| compound | space group | functional | shear modulus μ [GPa] | modulus of elasticity in tension [GPa] |
|---|---|---|---|---|
| BaCu₂O₄ | Imma | r2SCAN+U | 26 | 70 |
| AgCu2PtO4 | Pnnm | r2SCAN | 31 | 86 |